According to PET-OMAD-S (machine-learned potential), In4Cu4Pb3Mg3 (#8) (Cm chemical order, 38% hetero-pairs) has an energy difference ΔE with respect to the C2/m arrangement having 100% dissimilar-atom pairs of 8.266 meV atom⁻¹.